Crystal	Space group	observed	Theory	Heat of formation [eV/atom]
strontium gold telluride (Sr5Au4Te3)	No. 164	-	r2SCAN+rVV10	-1.37
PdBe3	Pm-3n	-	r2SCAN	-0.17
F3K4PZn	No. 194	-	r2SCAN+rVV10	-2.15
AgInTe2	R-3m	AgInTe2 (I-42d): formation enthalpy = -123 kJ/mol	r2SCAN	-0.26